crystal	space group	theory	bulk elastic modulus [GPa]
AlIr2TiY	I-4m2	r2SCAN	154
Mg7Ba6	R-3m	r2SCAN	16